DFT results

According to HSE06, Cu interstitial near the amorphous SiO2/amorphous InGaZnO4 interface (on the a-InGaZnO4 side, 0.2 Å from interface 2, bonds to O: 4 at charge +3, 2 at charge +1) (remark: one site in one model) has a net spin moment, q = +3 of 0.00 μ_B, a shortest bond length of the Cu atom, to O, charge state +3 of 1.742 Å, an atomic charge of Cu in the intrinsic atomic orbital basis, charge state +3 of 1.44 e and a largest Hirshfeld atomic magnetic moment, on Cu, in charge state +3 of 0.21 μ_B.
At the DD-RSH-CAM level, a Pb dopant on an Al site (Pb_Al) in ordered Ga0.5Al0.5Sb (space group P-4m2) (atomically ordered alloy) (remark: this method missed its lab check) shows a most positive thermodynamically stable charge state of 1 e and a q_min (lowest stable charge state) of 0.00 e.
According to PBEsol ΔSCF on r2SCAN+rVV10 geometries, a surface O atom (bonded to H and Zn, and to Al of the adsorbate; donating an H bond to O; 0.6 Å above the adsorbate-free surface's top heavy atom; one of 2 alike) beside reacted AlCl3 (split into AlCl2 (on O and Zn) and Cl (on Zn)) on hydroxylated (0001) surface of wurtzite ZnO with 5.6 bridging OH groups per nm² (surface coverage 0.92 nm⁻²) (remark: its lab check passed, but had no case like this; the slab has an unscreened polarization field; the slab's own field lowers the top's lines by roughly 0.2 eV against the substrate's; other products may be lower) has an O 1s core-level binding energy (CLBE, from the surface's pre-adsorption vacuum level, aligned to one measured peak) of 534.97 eV and an E_B(O 1s) − E_B(substrate O 1s) of 1.44 eV.
According to HSE06, a Te dopant on a Se site (Te_Se) in ordered GeSe0.75S0.25 (space group P-1) (ordered alloy, 2i site 3-fold coordinated by Ge, average bond length 2.56 Å, elemental reservoirs) (remark: not checked against measurements) has a defect formation energy at mid-gap of 0.52 eV, a thermodynamically stable charge state at E_F = E_VBM + E_g/2 of 0.00 e and a formation energy at the VBM for charge state 0 of 0.52 eV.
At the HSE06 level, an Al dopant on a Cd site (Al_Cd) in ordered Mg0.75Cd0.25Te (space group P-43m) (ordered structure, atoms exchanged with the bulk elements) (remark: not checked against measurements) shows a defect formation energy at mid-gap of 0.14 eV, a thermodynamically stable charge state at E_F = E_VBM + E_g/2 of 1 e, a formation energy at the VBM for charge state +1 of -1.23 eV and a formation energy at the VBM for charge state -1 of 3.94 eV.
According to PBEsol, the band of the O-H stretch of OH bonded to Si (mixed with the O-H stretch of weakly hydrogen-bonded OH bonded to Si; one mode per cell) at the reacting site after the step O-SiMe3* + AlMe3 → O-AlMe2* + SiMe4 (earlier: SiMe3(NMe2) binds at O-H and loses NMe2 as HNMe2) on α-cristobalite SiO2(101) slab bearing 4.9 single silanols (≡Si-OH) per square nanometer of surface (computational cell 1.6 nm² in area) (remark: the product may have lower forms) has an average length of the stretching bonds of 0.976 Å.
At the rev-vdW-DF2 level, the reaction NiCl2* → NiCl* + Cl* on Ni/Si-terminated NiSi(111) precovered with 6.9 Cl per nm² (1.16 nm² cell) (remark: this method missed its lab check on clean surfaces' barriers; the saddle has no imaginary mode on a rigid slab; the layer rearranges into a higher form than its reference, and a lower one may exist) shows a saddle-point energy with respect to the gaseous reactant of -1.94 eV and a change in apparent activation energy relative to the clean surface, both measured from the gas phase of 2.00 eV.
At the harmonic transition-state theory on RPBE//rev-vdW-DF2 level, the reaction Ru(dmpd)2* + O* → Ru(CH3C(CH)CHC(CH2)CH3)(dmpd)* + OH* on Ru(10-15) precovered with 5.9 O per nm² (1.69 nm² cell, dmpd: 2,4-dimethylpentadienyl) (remark: the layer rearranges into a higher form than its reference, and a lower one may exist; the search may have missed a lower arrangement of the layer; may be too fast, as any rise to the separated fragments isn't counted) shows a log10 of the forward rate constant in s⁻¹ at 200 °C, per site at unit coverages of -2.8, a log10 of the forward rate constant in s⁻¹ at 300 °C, per site at unit coverages of -0.1 and a log10 of the forward rate constant in s⁻¹ at 400 °C, per site at unit coverages of 1.9.
At the B3LYP-D4/C-PCM level, INT2 for aqueous NH3-assisted Si–N hydrolysis of the Si3N4 model cluster Si(NHSiH3)(NH2)2-NHSiH3 (3 further explicit waters, etchant at 1 mol/L, associative path; at this point: adduct) shows a Si–N(leaving group) distance of 1.747 Å, an internuclear separation R(Si–O) of the new bond of 1.727 Å and an angle between the newly formed bond and the leaving-group bond of 94 deg.
According to HSE06 (partly with r2SCAN force constants) + T-matrix and Boltzmann transport, Fe in an interstitial position (Fe_i) in monoclinic zirconium(IV) oxide (charge state +3, 3 unpaired electrons, free-carrier scattering neglected, defect concentration 1 × 10²⁰ cm⁻³, directionally averaged) (remark: the same calculation in r2SCAN missed its lab check on dopants that give free carriers; the defect's scattering is probably a little low; leaves out scattering by the defect's spin or reorientation; the host's anharmonic force constants fit less well than usual) has a lattice thermal conductivity (T = 300 K, boundary mean free path Λ_b = 20 nm) of 4.40 W/m-K, a lattice thermal conductivity (T = 300 K, boundary mean free path Λ_b = 100 nm) of 6.20 W/m-K and a lattice thermal conductivity (T = 300 K, boundary mean free path Λ_b = 1000 nm) of 8.04 W/m-K.
At the ωB97X-D3(BJ) level, the gas-phase protolysis WOF4 + (CH3)3CNH2 → WO((CH3)3CNH)F3 + HF shows an interatomic distance R(W-N) of the newly created bond in the first product of 1.90 Å, a W–N Mayer bond order in the first product (new bond) of 1.30, a partial atomic charge (Hirshfeld) on W in product 1 of 0.86 e, a r_H–F (new bond in product 2) of 0.93 Å and a second-product Mayer bond order for the newly created H–F bond of 0.97.
According to r2SCAN ΔSCF on r2SCAN+rVV10 geometries, a Cl atom (in Cl3Si; bonded to Si; one of 3 alike) of the adsorbed product of the step O-H* + SiCl4 → O-SiCl3* + HCl on hydroxylated anatase TiO2(001), with 4.7 terminal OH per nm² (coverage 0.78 per nm²) (remark: not checked against measurements; the real surface's full reconstruction is left out; the product may have lower forms) has a Cl 2p3/2 binding energy shift relative to Cl bonded to Si in gas-phase SiCl4 of -1.14 eV, an initial-state term of ΔE_B(Cl 2p3/2) relative to Cl attached to Si in SiCl4 gas of -0.18 eV and an electronic relaxation part of the chlorine 2p3/2 XPS shift, referenced to Cl attached to Si in SiCl4 vapour of -0.96 eV.